According to ωB97M-V/C-PCM//B3LYP-D4 with no outer waters, the displacement of 2 H2O from aqueous [Ru(H2O)6]³⁺ by one C4H4O5²⁻ ion to form [Ru(C4H4O5)(H2O)4]⁺ (ligand, in any protonation state: L-malate) (remark: the same calculation in ωB97M-V/SMD missed its lab check) has a common logarithm of the equilibrium binding constant at 25 °C of 44.4.
According to ωB97M-V/SMD//B3LYP-D4 with no outer waters, the aqueous equilibrium [Ga(C3H4N2)(H2O)5]³⁺ + C3H4N2 ⇌ [Ga(C3H4N2)2(H2O)4]³⁺ + H2O (ligand, in any protonation state: pyrazole) (remark: this method missed its lab check; the method's mean absolute error on like measurements is 8.1 log units) has a common logarithm of the equilibrium binding constant at 25 °C of 3.2 and a standard Gibbs energy of reaction (ΔrG°) at 25 °C of -18.4 kJ mol⁻¹.
At the PBE0-D3(BJ)/SMD//B3LYP-D4 with 12 explicit outer waters level, the aqueous equilibrium [Ga(H2O)6]³⁺ + HO2⁻ ⇌ [Ga(HO2)(H2O)5]²⁺ + H2O (ligand, in any protonation state: peroxide) (remark: the same calculation in ωB97M-V/SMD missed its lab check; the method's mean absolute error on like measurements is 2.2 log units) shows a common logarithm of the equilibrium binding constant at 25 °C of 8.3.
According to PBE0-D3(BJ)/SMD//B3LYP-D4 with 12 explicit outer waters, the ligand substitution [Co(H2O)6]³⁺ + HPO4²⁻ → [Co(HPO4)(H2O)5]⁺ + H2O in water (ligand, in any protonation state: phosphate) (remark: the same calculation in ωB97M-V/SMD missed its lab check; the method's mean absolute error on like measurements is 2.2 log units) has a common logarithm of the equilibrium binding constant at 25 °C of 9.9.
At the ωB97M-V/C-PCM//B3LYP-D4 with no outer waters level, the formation of [Ni(NO3)3(H2O)3]⁻ from [Ni(NO3)2(H2O)4] and NO3⁻ in aqueous solution with release of H2O (ligand, in any protonation state: nitrate) (remark: the same calculation in ωB97M-V/SMD missed its lab check) shows a common logarithm of the equilibrium binding constant at 25 °C of 1.0.
According to ωB97M-V/SMD//B3LYP-D4 with 12 explicit outer waters plus a DLPNO-CCSD(T) correction found without them, the ligand substitution [Ga(H2O)6]³⁺ + C3H5O3⁻ → [Ga(C3H5O3)(H2O)4]²⁺ + 2 H2O in water (ligand, in any protonation state: L-lactate) (remark: the same calculation in ωB97M-V/SMD missed its lab check; the method's mean absolute error on like measurements is 2.3 log units) has a common logarithm of the equilibrium binding constant at 25 °C of 8.7.
According to r²SCAN-D4/SMD//B3LYP-D4 with no outer waters, the formation of [Fe(CN)3(H2O)3]⁻ from [Fe(CN)2(H2O)4] and CN⁻ in aqueous solution with release of H2O (ligand, in any protonation state: cyanide) (remark: the same calculation in ωB97M-V/SMD missed its lab check; the method's mean absolute error on like measurements is 8.8 log units; a species may have a lower form) has a common logarithm of the equilibrium binding constant at 25 °C of 6.7.
At the ωB97M-V/SMD//B3LYP-D4 with no outer waters level, the aqueous equilibrium [CoCl(H2O)5]⁺ + Cl⁻ ⇌ [CoCl2(H2O)4] + H2O (remark: this method missed its lab check; the method's mean absolute error on like measurements is 8.1 log units) shows a common logarithm of the equilibrium binding constant at 25 °C of 6.4 and a standard Gibbs energy of reaction (ΔrG°) at 25 °C of -36.6 kJ mol⁻¹.
According to PBE0-D3(BJ)/SMD//B3LYP-D4 with no outer waters, the displacement of 2 H2O from aqueous [Ce(H2O)8]³⁺ by one C4H4O6²⁻ ion to form [Ce(C4H4O6)(H2O)6]⁺ (ligand, in any protonation state: L-tartrate) (remark: the same calculation in ωB97M-V/SMD missed its lab check; the method's mean absolute error on like measurements is 8.8 log units) has a common logarithm of the equilibrium binding constant at 25 °C of 10.9.
According to r²SCAN-D4/SMD//B3LYP-D4 with 12 explicit outer waters, [SnF2(H2O)4]²⁺ + F⁻ = [SnF3(H2O)3]⁺ + H2O in aqueous solution (remark: the same calculation in ωB97M-V/SMD missed its lab check; the method's mean absolute error on like measurements is 1.9 log units) has a common logarithm of the equilibrium binding constant at 25 °C of 3.5.
At the ωB97M-V/SMD//B3LYP-D4 with no outer waters level, the conversion of aqueous [Sr(H2O)9]²⁺ to [Sr(C2H4NO2)(H2O)7]⁺ with uptake of one C2H4NO2⁻ and loss of 2 H2O (ligand, in any protonation state: glycinate) (remark: this method missed its lab check; the method's mean absolute error on like measurements is 8.1 log units) shows a common logarithm of the equilibrium binding constant at 25 °C of 4.5 and a standard Gibbs energy of reaction (ΔrG°) at 25 °C of -25.4 kJ mol⁻¹.
According to PBE0-D3(BJ)/SMD//B3LYP-D4 with 12 explicit outer waters, the ligand substitution reaction [Ga(NH3)4(H2O)2]³⁺ + NH3 → [Ga(NH3)5(H2O)]³⁺ + H2O in water (remark: the same calculation in ωB97M-V/SMD missed its lab check; the method's mean absolute error on like measurements is 2.2 log units) has a common logarithm of the equilibrium binding constant at 25 °C of 3.9.
At the ωB97M-V/SMD//B3LYP-D4 with 12 explicit outer waters level, the displacement of 2 H2O from aqueous [Cr(H2O)6]³⁺ by one C3H2O4²⁻ ion to form [Cr(C3H2O4)(H2O)4]⁺ (ligand, in any protonation state: malonate) (remark: this method missed its lab check; the method's mean absolute error on like measurements is 1.8 log units) shows a common logarithm of the equilibrium binding constant at 25 °C of 13.6 and a standard Gibbs energy of reaction (ΔrG°) at 25 °C of -77.6 kJ mol⁻¹.
At the r²SCAN-D4/SMD//B3LYP-D4 with 12 explicit outer waters level, the aqueous equilibrium [Ce(H2O)9]⁴⁺ + C4H4O6²⁻ ⇌ [Ce(C4H4O6)(H2O)6]²⁺ + 3 H2O (ligand, in any protonation state: L-tartrate) (remark: the same calculation in ωB97M-V/SMD missed its lab check; the method's mean absolute error on like measurements is 1.9 log units) shows a common logarithm of the equilibrium binding constant at 25 °C of 13.9.
At the LC-ωPBE-D3(BJ)/SMD//B3LYP-D4 with no outer waters level, the reaction of [Au(H2O)2]⁺ with C3H4N2 in water to give [Au(C3H4N2)(H2O)]⁺ and H2O (ligand, in any protonation state: pyrazole) (remark: the same calculation in ωB97M-V/SMD missed its lab check; the method's mean absolute error on like measurements is 8.8 log units) shows a common logarithm of the equilibrium binding constant at 25 °C of 12.2.
At the PBE0-D3(BJ)/SMD//B3LYP-D4 with 12 explicit outer waters level, the aqueous equilibrium [Fe(C2O4)2(H2O)2]⁻ + C2O4²⁻ ⇌ [Fe(C2O4)3]³⁻ + 2 H2O (ligand, in any protonation state: oxalate) (remark: the same calculation in ωB97M-V/SMD missed its lab check; the method's mean absolute error on like measurements is 2.2 log units) shows a common logarithm of the equilibrium binding constant at 25 °C of 4.1.